First-principles data

According to optB88-vdW, Bi incorporated on the Te sublattice in Ag₂SnSe₂Te [Cm, no. 8] (substitution level 1/6) (remark: doubtful: it includes the strain energy of another functional's geometry) has a substitution energy of 0.67 eV.
According to WC, Ti4CoPd [P4/mmm] has a computed band gap of 0.00 eV.